SrCa₂F₆(100) (I4/mmm, No. 139), 7.8-Å-thick slab | PBE+D3(BJ) | ionization energy 6.7 eV
ordered In₀.₅Ga₀.₅Sb(112̄0) (P3m1, No. 156), 9.1-Å-thick slab | r2SCAN+D4 | ionization energy 5.0 eV
Sn2SSe3 (P21/m), sheet, 2 layers | PBE+D3(BJ) | ionization energy 5.9 eV
low cristobalite (silicon dioxide), (001)-oriented surface, 7.1-Å-thick slab | DFT-PBE | ionization energy 8.1 eV; vs lab value: SiO2 (amorphous): ionisation energy = 9.4 eV
β-digallium triselenide(010), 17.5-Å-thick slab | LAK | ionization energy 5.7 eV
sodium zinc antimonide, (100)-oriented film, roughly 9 Å in thickness, outermost Zn sites occupied by Sn | DFT-PBEsol | ionization energy 3.8 eV
Sc₂GaN₃(101̄0) (P3̄m1, No. 164), 10.9-Å-thick slab | DFT-PBEsol | ionization energy 4.4 eV
Al2NP (P3m1), (11-20) surface, 5.2 Å film | DFT (LDA) | ionization energy 5.5 eV
MoSeTe (R3m), sheet, 1 layer | r2SCAN+D3(BJ) (remark: doubtful) | ionization energy 5.7 eV
ordered Cd₀.₅Zn₀.₅S(112̄0) (P3m1, No. 156), 3.9-Å-thick slab | DFT-PBE | ionization energy 6.3 eV
Cs₂AgCuO₂(010) (C2/m, No. 12), 8.9-Å-thick slab | revPBE | ionization energy 2.1 eV
CsCNS (Pnma), (100) surface, 4.0 Å film | revTPSS | ionization energy 5.9 eV
ZrSn2S6, neutral Sn vacancy in a sheet, 27-atom cell | PBE0@PBE (remark: doubtful) | ionization energy 7.2 eV
orthorhombic magnesium germanium nitride(100) (Pna2₁, No. 33), 13.8-Å-thick slab | PBE+D3 | ionization energy 4.8 eV
rutile stannic oxide(110) (P4₂/mnm, No. 136), 16.8-Å-thick slab | SCAN | ionization energy 7.7 eV; vs lab value: SnO2 (P42/mnm): ionisation energy = 7.9 eV (valence band maximum relative to vacuum)
TiSiN₂O(010) (Cc, No. 9), 11.6-Å-thick slab | DFT-PBEsol | ionization energy 5.2 eV
cotunnite (lead dichloride), (100)-oriented surface, 11.3-Å-thick slab | WC | ionization energy 5.5 eV
BaAu₂PbO₄(010) (C2/m, No. 12), 7.6-Å-thick slab | DFT-r2SCAN | ionization energy 5.0 eV
wurtzite cadmium telluride(101̄0), 4.0-Å-thick slab | DFT-PBE | ionization energy 5.4 eV; vs lab value: CdTe (F-43m): ionisation energy = 5.8 eV
GaGeTe (R-3m), sheet, 1 layer | PBE+D3(BJ) | ionization energy 5.0 eV
GeSi2N4 (P21/m), (010) surface, 5.9 Å film | rev-vdW-DF2 | ionization energy 6.4 eV
GaAl₂As₂P(010) (Cm, No. 8), 6.0-Å-thick slab | AM05 | ionization energy 5.3 eV
β-ruthenium tetraphosphide(001), 18.5-Å-thick slab | DFT-PBE | ionization energy 5.1 eV
PbSb₂Te₄, 2D form | DFT-r2SCAN | ionization energy 5.3 eV
θ-aluminium oxide(001), 5.4-Å-thick slab | DFT-PBEsol | ionization energy 6.7 eV
ilmenite potassium metaantimonate(101̄1), 13.6-Å-thick slab | r2SCAN+D3(BJ) | ionization energy 5.0 eV
chalcopyrite silver indium diselenide(110) (I4̄2d, No. 122), 4.4-Å-thick slab | DFT-PBE | ionization energy 5.8 eV
Ga₂PBi(112̄0) (R3m, No. 160), 6.3-Å-thick slab | AM05 | ionization energy 4.4 eV
ordered GaTe₀.₅Se₀.₅ (P3m1, No. 156), 2D form, number of layers: 3 | HSE06@PBE (remark: doubtful) | ionization energy 4.8 eV
monoclinic ZrO2 (P21/c), (001) surface, 8.0 Å film | DFT-PBEsol | ionization energy 7.2 eV
Ga₃AsP₂(100) (Cmc2₁, No. 36), 11.6-Å-thick slab | DFT-PBEsol | ionization energy 5.3 eV
lithium bromide, (001)-oriented film, roughly 14 Å in thickness, outermost Li sites occupied by Na | DFT-PBEsol | ionization energy 6.1 eV